Calculated properties

| Crystal | Space group | Method | Result |
|---|---|---|---|
| CuNiO(SO4) | C2/c | r2SCAN+U | formation energy -1.27 eV/atom |
| Li2Cu2TeO6 | C2/m | r2SCAN | net magnetic moment 0.00 μB/atom |
| tetrapotassium pyrophosphate (K4P2O7) | C2 | r2SCAN | volume 17.3 Å³/atom |
| LiFe2F6 | P1 | r2SCAN+U | formation energy -2.70 eV/atom |